{"compound": "TiSi4C5", "space_group": "I-4", "method": "BLYP", "remark": "doubtful: it includes the strain energy of another functional's geometry", "formation energy [eV per atom]": -0.22}